First-principles data

r2SCAN+rVV10 gives the etch step (*O)2SiF2 + HF(g) + H2O(g) → (*O)SiF3 + *OH + H2O(g) (HF breaking the Si-O back bond, with H2O as the proton's relay; once the site has reacted with 2 HF) on bare α-quartz SiO2(0001), closed by siloxane bridges (1.44 nm² cell) (remark: this method missed its lab check on barriers) an activation barrier (from the adsorbed state) of 0.29 eV, a transition-state energy (relative to the separated reactants) of -0.65 eV and a reverse barrier (from the adsorbed products) of 0.40 eV.